Computed values

CoAuNi (I4mm, no. 107)
functional: SCAN+rVV10
net spin moment: 0.88 Bohr magnetons per atom

ordered HgSe₀.₅S₀.₅ (P1, no. 1)
functional: SCAN+rVV10
formation enthalpy: -0.21 eV per atom

Ba₂AuIn₃ (Cm, no. 8), P = 2 GPa
functional: LDA
volume per atom: 27.4 Å³/atom

Ir4P4TeSe3 (R3), on the lattice of Ir4As4TeSe3
functional: HSE06
mean NN distance: 2.401 angstrom
mean distance between the phosphorus site and the 4 closest atoms: 2.419 angstrom

SrAl₂SnSi (I4mm, no. 107)
functional: PBEsol
lowest zone-center optical phonon frequency (negative if imaginary): 91.41 cm-1
e-ph resistivity at 300 K (I ∥ ab): 33.27 uOhm cm
ρ_c (phonon-limited, 300 K): 36.24 uOhm cm
e-ph coupling constant: 0.566
electron mean free path at 300 K: 6.400 nm

Pb4SSeTe2 (R-3m)
functional: LDA
computed electronic band gap: 0.28 eV

Zn₂CdHgSe₄ (I4̄2m, no. 121)
functional: rev-vdW-DF2
formation enthalpy: -0.52 eV per atom

Ta₃In (P4/mmm, no. 123)
functional: HSE12s
mean density of states in a window of roughly ±0.2 eV centred on E_F: 0.433 states/eV per atom
mean carrier speed at the Fermi energy: 4.614 10⁵ m/s
isotropic shear modulus μ (Hill approximation): 86.45 GPa
E_VRH: 222.3 GPa
C11: 262.0 GPa
C12: 152.5 GPa

WPt₄Al₃ (P4/mmm, no. 123)
functional: HSE06
computed electronic band gap: 0.00 eV

WRuNi2 (P4/mmm)
functional: HSE06
computed electronic band gap: 0.00 eV

CoAuAgIn2 (P3m1)
functional: HISS
remark: doubtful: the cell isn't fully relaxed
net spin moment: 0.44 Bohr magnetons per atom

GeSb₃ (R3̄m, no. 166)
functional: r2SCAN+rVV10
formation enthalpy: 0.11 eV per atom

BaSrLa₄Cd₂O₁₀ (I422, no. 97)
functional: HSE06+BSE
refractive index n at 589 nm with electron-hole interaction: 2.172

CaCdF₄ (P4/mmm, no. 123)
functional: BEEF-vdW
volume per atom: 14.3 Å³/atom

Mg2RhAlIn2 (C2/m)
functional: LDA
remark: doubtful: it includes the strain energy of another functional's geometry
ΔE_mix vs. R3̄m Mg₂RhAl₃ and R3̄m Mg₂RhIn₃: 14.19 meV/atom

AuGaTe₂ (I4̄2d, no. 122)
functional: BEEF-vdW
computed electronic band gap: 0.00 eV